Computed values

single Cu adatom on Ta(110) with Bi in a quarter of its top layer by r2SCAN+rVV10 (remark: the adatom is metastable, as it's lower once it enters or rearranges the surface; probably depends on the cell's size; the added element's arrangement is assumed) -> ΔE_ex (exchange with a surface atom) -0.894 eV
Rh monomer on Fe(100) by RPBE -> ΔE_ex (exchange with a surface atom) 0.362 eV
Pd monomer on Mo(100) by DFT-PBEsol -> ΔE_ex (exchange with a surface atom) -0.015 eV
lone W atom adsorbed on Cu(110) with both in-plane lattice constants expanded by 1.5% by r2SCAN+rVV10 (remark: the adatom is metastable, as it's lower once it enters or rearranges the surface; functionals disagree on its spin) -> ΔE_ex (exchange with a surface atom) -0.910 eV
a single Y adatom on Au(100) by r2SCAN+rVV10 (remark: the adatom is metastable, as it's lower once it enters or rearranges the surface) -> ΔE_ex (exchange with a surface atom) -1.216 eV